Calculations on tetragonal OsIrAlB2 (space group P4/nmm) with r2SCAN yield a density ρ of 12.96 g/cm^3, an energy of cohesion of 6.69 eV atom⁻¹ and a DOS at the Fermi level of 0.256 per eV per atom.